DFT results

monoclinic ordered MoS₁.₇₅Te₀.₂₅ (space group Cm), neutral molybdenum vacancy (site 2 of 4), 24-atom cell, from the pure elements / r2SCAN+D3(BJ) / ΔEf 5.36 eV